Simulation summary

At the DFT-HSE06 level, a scandium–sulfur defect pair (Sc_Hf–S_O) in monoclinic hafnium(IV) oxide (charge-state-specific ground-state geometry) (remark: not checked against measurements) shows a shift of the defect formation energy on -1.5% hydrostatic volume change, q = +1, Fermi level pinned at the valence band maximum of 107 meV, a shift of the defect formation energy on +1.5% hydrostatic volume change, q = +1, Fermi level pinned at the valence band maximum of -117 meV, a change in defect formation energy at -2% biaxial strain in the (001) plane for charge state +1, with the Fermi level at the VBM of 377 meV, a change in defect formation energy at +2% biaxial strain in the (001) plane for charge state +1, with the Fermi level at the VBM of -404 meV, a ΔEf (q = +1, EF = E_VBM) at -1% strain under uniaxial stress along [100] of 36 meV and a ΔEf (q = +1, EF = E_VBM) at +1% strain under uniaxial stress along [100] of -38 meV. At the r2SCAN with a full core hole level, an O atom (neighbours Ga at 1.82 Å (which has 4 O), Ga at 1.84 Å (4 O), Zn at 1.97 Å (3 O); 2.66 Å from the defect) at an O vacancy (charge 0; the missing O was bonded to 2 Ga and 2 Zn; nearest metals Ga at 1.2 Å, Zn at 1.8 Å, Zn at 1.9 Å, Ga at 2.6 Å and Ga at 2.9 Å) in a-InGaZnO4 (low density, 5.53 g/cc) (broadened by 1 eV, energy scale aligned to the experimental peak of ZnO) (remark: not checked against measurements; a learned potential made the glass) shows a maximum cross-section σ_max of the 1st of 2 O K-edge absorption peaks of 0.91 Mb and an O K-edge XANES peak height (absolute cross section, 2nd of 2 peaks) of 1.32 Mb. At the r2SCAN with semicore states level, an In atom (bonded to 6 O at 2.10 to 2.47 Å) in a-In–Ga–Zn–O with cation ratio In:Ga:Zn = 1:4:1 (pristine structure from quench run 8) (remark: such values missed their lab check, which had only other elements; a learned potential made the glass) shows a C_Q(¹¹⁵In) of 179 MHz. According to LAK on r2SCAN geometries, a Ga atom (bonded to 4 O at 1.82 to 1.87 Å) (the higher in coupling of 2 such) in amorphous In-Ga oxide (In:Ga = 1:5) (defect-free, quenched sample 3) (remark: such values missed their lab check; a learned potential made the glass) has a ⁷¹Ga quadrupolar coupling constant C_Q of 12.5 MHz. At the HSE06-D3(BJ)//r2SCAN+rVV10 with a CCSD(T) cluster correction level, the etch step (*NH)SiF2(CH3) + HF(g) + NH3(g) → *NH2 + NH3(g) + SiF3(CH3)(g) (HF breaking the last Si-N back bond, with NH3 as the proton's relay) on α-cristobalite SiO2(101) surface with 4.9 single silanols/nm² (computational cell spanning 1.63 nm² in the surface plane) (remark: not checked against measurements; a better way to the gas may need less) shows an energy required to desorb both gaseous products of 0.77 eV. According to PW6B95-D3(BJ)//ωB97X-D3(BJ), the gas-phase insertion WBr5 + GeH2 → W(GeH2Br)Br4 (remark: the same calculation in ωB97M-V missed its lab check on transition metals' reaction enthalpies; strong spin-orbit coupling is left out; the bond is only partly broken in the product) has a heat of reaction ΔH at 298 K of -203.9 kJ/mol. According to dielectric-dependent r2SCAN hybrid on r2SCAN geometries, O_i at a pure-edge threading dislocation with b = 1/3⟨11-20⟩ in hexagonal GaN (gallium mononitride) in P6_3mc, no. 186 (Burgers vector 1/3⟨11-20⟩, line along [0001], glide plane (1-100), core structure: 8 ring, one defect per 10.4 Å of line) (remark: the same calculation in r2SCAN missed its lab check in Si; the clean core has a lower form, which was corrected for; the core shifts or is rebuilt, so it depends on the defects' spacing) has a defect–dislocation interaction energy at defect charge q = 0, with attraction counted as positive of 4.70 eV. At the r2SCAN on HSE06 geometries level, interstitial Zn in diamond-cubic Ge in Fd-3m (at the measured lattice, charge +1, spin 1/2, about Td symmetry, nucleus: Ge with 4 Ge at 2.45 to 2.51 Å and 1 Zn at 2.87 Å, 2.87 Å from the atom with the most spin, mean of 6 alike) (remark: probably depends on the cell's size; the isotropic part lacks core polarization) shows an isotropic hyperfine coupling A_iso of the ⁷³Ge nucleus of -12.2 MHz and a ⁷³Ge dipolar hyperfine constant T (A∥ = a_iso + 2T) of -0.11 MHz.